{"formula": "amorphous InGaZnO4 of low density (5.24 g/cm³)", "case": "Zn atom (bonded to 3 O; to 4 O without the defect; 3.34 Å from the defect) at an O vacancy holding one H (charge +1; as H on metal; the missing O was bonded to 1 In and 2 Zn; nearest metals In at 1.9 Å, Zn at 2.2 Å, Zn at 2.3 Å, Zn at 3.3 Å and In at 4.1 Å)", "xc": "r2SCAN meta-GGA", "remark": "such values missed their lab check; a learned potential made the glass; includes a lasting rearrangement of the glass", "⁶⁷Zn NQCC (C_Q) [MHz]": 49.4, "EFG asymmetry parameter η": 0.23}